Computed values

Crystal; Space group; Case; Functional; Magnetic moment [μB per atom]
AlNiCl6; C2/m; +4.5% biaxial (100) strain at constant perpendicular cell length; HSE06; 0.12
Ag6Au2Mn; P-1; -1% [100] uniaxial strain; r²SCAN; 0.49